First-principles data

DFT-HSE06 gives β-sodium azide a calculated Eg of 5.35 eV.